When Al2As4NSb5 [Pm] is calculated with DFT (r2SCAN), the mean first-shell distance ⟨R⟩ for the As site is 2.427 angstrom.

We ran DFT (r2SCAN) on Al2As4BIn [Cm] and found that its mean first-shell distance ⟨R⟩ for the As site is 2.370 angstrom.

We ran DFT (r2SCAN) on Ba4Sn2As5 [P2/m] and found that its mean first-shell distance ⟨R⟩ for the As site is 3.459 angstrom.

We ran hybrid DFT (HSE06) on As2CK2 [C2/m] and found that its mean first-shell distance ⟨R⟩ for the As site is 1.758 angstrom.

We ran r2SCAN+rVV10 on Al3As3B5N5 [P3m1] (remark: doubtful: the result may have an error that comes from the set-up or the analysis) and found that its mean first-shell distance ⟨R⟩ for the As site is 2.440 angstrom.

We ran DFT (r2SCAN) on CoRuAs2 [P21/m] and found that its mean first-shell distance ⟨R⟩ for the As site is 2.525 angstrom.